compound & case & method & remark & result \\
\hline
hydroxylated anatase TiO2(001) slab with 4.7 terminally bound OH per nm² of surface & Ti atom (in C11H18OTi; bonded to O and 5 C, and to 2 O of the surface) of the adsorbed product of the step O-H* + O-Ti(C5Me5)(OMe)2* → (O)2Ti(C5Me5)(OMe)* + MeOH (earlier: Ti(C5Me5)(OMe)3 binds at O-H and loses OMe as MeOH), 0.78 nm⁻² coverage & HSE06 ΔSCF on r2SCAN+rVV10 geometries & its lab check passed, but had no case like this; the real surface's full reconstruction is left out; the product may have lower forms; less sure for a transition metal in a compound & core-level Ti 2p3/2 binding-energy shift (relative to the substrate's own line) -1.62 eV \\
perovskite BaZrO3 with 1 Sc substituting for Zr and 1 H interstitial per 8 formula units & lowest in energy of the configurations tested, no applied stress, space group Pm, referred to pseudocubic axes a ≤ b ≤ c & DFT-PBEsol & the same calculation in PBEsol on the r2SCAN+rVV10 structure missed its lab check & optical permittivity along a 4.88; optical permittivity along b 4.82; optical permittivity along c 4.93 \\